DFT results

MS-B86bl gives RbAgCl2 [P4/nmm] an electron effective mass m* of 0.40 m0.
HSE06 hybrid DFT gives BiBa2Sb2 [Immm, no. 71] a lowest zone-center optical phonon frequency (negative if imaginary) of 53.18 cm^-1.